## tetragonal HgCd$_4$O$_5$ (I4/m)
SevenNet-0 (machine-learned potential) results
elastic constant C$_{44}$: 42.47 GPa
polycrystalline Poisson's ratio ν (Hill average): 0.368
longitudinal wave velocity of the polycrystalline aggregate: 4.521 km s⁻¹
v$_t$ (polycrystal): 2.063 km s⁻¹
Debye temperature from elastic constants: 287.6 K

## tetragonal FeTi$_4$ (I4/m)
EAM (force field) results
elastic constant C$_{44}$: 80.74 GPa
polycrystalline Poisson's ratio ν (Hill average): 0.397
longitudinal wave velocity of the polycrystalline aggregate: 5.482 km s⁻¹
v$_t$ (polycrystal): 2.270 km s⁻¹
Debye temperature from elastic constants: 302.4 K

## tetragonal Sr$_4$SbTe$_2$Cl (I4/mmm)
SevenNet-0 (machine-learned potential) results
elastic constant C$_{44}$: 9.94 GPa
polycrystalline Poisson's ratio ν (Hill average): 0.317
longitudinal wave velocity of the polycrystalline aggregate: 3.595 km s⁻¹
v$_t$ (polycrystal): 1.859 km s⁻¹
Debye temperature from elastic constants: 186.0 K

## Co2PdNi5 (R3m)
PET-OMat-S (machine-learned potential) results
elastic constant C$_{44}$: 77.28 GPa
polycrystalline Poisson's ratio ν (Hill average): 0.291
longitudinal wave velocity of the polycrystalline aggregate: 5.691 km s⁻¹
v$_t$ (polycrystal): 3.092 km s⁻¹
Debye temperature from elastic constants: 455.3 K

## YNiCuZn (R3m)
PET-OMat-S (machine-learned potential) results
elastic constant C$_{44}$: 25.79 GPa
polycrystalline Poisson's ratio ν (Hill average): 0.322
longitudinal wave velocity of the polycrystalline aggregate: 4.278 km s⁻¹
v$_t$ (polycrystal): 2.190 km s⁻¹
Debye temperature from elastic constants: 283.6 K

## BeCdP4Sn2 (I-4)
PET-OMat-S+D3(BJ) (machine-learned potential) results
elastic constant C$_{44}$: 49.19 GPa
polycrystalline Poisson's ratio ν (Hill average): 0.270
longitudinal wave velocity of the polycrystalline aggregate: 5.120 km s⁻¹
v$_t$ (polycrystal): 2.873 km s⁻¹
Debye temperature from elastic constants: 339.2 K

## monoclinic AlSe (Cm)
MACE-MPA-0+D3(BJ) (machine-learned potential) results
elastic constant C$_{44}$: 13.50 GPa
polycrystalline Poisson's ratio ν (Hill average): 0.270

## Fe2CoPt7Ni4 (P4mm)
EAM (force field) results
elastic constant C$_{44}$: 88.87 GPa
polycrystalline Poisson's ratio ν (Hill average): 0.377